Simulation summary

| Formula | System | Functional | Remark | Highest zone-center phonon [cm-1] |
|---|---|---|---|---|
| B19 MoIr | -2% axial strain in the [001] direction | PBEsol | without LO-TO splitting | 241 |